Simulation summary

formula & symmetry & method & result \\
\hline
Te8S & C2, No. 5 & DFT-HSE06 & calculated direct gap Eg^dir 1.07 eV \\
ScHO & R-3m, No. 166 & DFT-HSE06 & calculated direct gap Eg^dir 4.04 eV; ρ 3.42 g/cm³; decomposition energy (negative if stable) 52 meV atom⁻¹ \\